Simulation summary

Formula & Method & Remark & Harmonic free energy of adsorption at 10 Pa (200 °C) [eV] & Harmonic free energy of adsorption at 10 Pa (300 °C) [eV] & Harmonic free energy of adsorption at 10 Pa (400 °C) [eV] \\
\hline
adsorbed Ni(PF₃)₄ on the Ni-terminated (100) surface of δ-Ni₂Si (axis convention b < a < c) & rev-vdW-DF2 & this method missed its lab check on binding energies; some starts fell apart, so it may be short-lived & 0.82 & 1.10 & 1.38 \\
SiI3OH adsorbed on Si-terminated hexagonal MoSi2(10-11) & r2SCAN+rVV10//rev-vdW-DF2 & the same calculation in rev-vdW-DF2 missed its lab check on binding energies & 0.59 & 0.88 & 1.16 \\
SiCl4 adsorbed on Si-terminated TaSi2(10-12) & optB88-vdW//rev-vdW-DF2 & the same calculation in rev-vdW-DF2 missed its lab check on binding energies & 0.65 & 0.88 & 1.11 \\
Al(N(CH3)2)Br2 adsorbed on Al/Sc-terminated Al3Sc(111) & RPBE//rev-vdW-DF2 & the same calculation in rev-vdW-DF2 missed its lab check on binding energies & 0.65 & 0.94 & 1.23 \\
WH2Cp2 adsorbed on W(110) & RPBE//rev-vdW-DF2 & the same calculation in rev-vdW-DF2 missed its lab check on binding energies; some starts fell apart, so it may be short-lived & -1.54 & -1.25 & -0.97 \\
SiCl₃CH₂CHCH₂(ads) on IrSi(011) (b < a < c setting) with outermost Si layer & rev-vdW-DF2 & this method missed its lab check on binding energies & 0.20 & 0.51 & 0.82 \\
CO2 adsorbed on Si-terminated PtSi(011) (axes b < a < c) & r2SCAN+rVV10//rev-vdW-DF2 & the same calculation in rev-vdW-DF2 missed its lab check on binding energies & 0.44 & 0.67 & 0.91 \\
AlHF2 adsorbed on Al-terminated Al3Ta(110) & r2SCAN+rVV10//rev-vdW-DF2 & the same calculation in rev-vdW-DF2 missed its lab check on binding energies & -1.08 & -0.82 & -0.55 \\